Simulation summary

According to DFT (r2SCAN), Cd2Si2Y (I4/mmm) has a density of states N(E) averaged over approximately EF ± 0.2 eV of 0.273 states/eV per atom, a ħω_p (directional average) of 5.622 eV, an intraband plasma frequency ωp (E ∥ ab) of 5.063 eV, an intraband plasma frequency ωp (E ∥ c) of 6.598 eV, a ⟨ρλ⟩ (orientational average) of 14.55 10⁻¹⁶ Ω m² and a basal-plane ρλ of 17.15 10⁻¹⁶ Ω m².
At the hybrid DFT (HSE06) level, TiZrTa2Ge2 (I4mm) shows a density of states N(E) averaged over approximately EF ± 0.2 eV of 0.370 states/eV per atom.
At the DFT (r2SCAN) level, CNTa2 (P-3m1) shows a density of states N(E) averaged over approximately EF ± 0.2 eV of 0.434 states/eV per atom.
At the WC level, LaPtSn (P-6m2) (-2.4% biaxial strain parallel to (11-20)) shows a density of states N(E) averaged over approximately EF ± 0.2 eV of 0.491 states/eV per atom and an average Fermi velocity of 4.381 10⁵ m/s.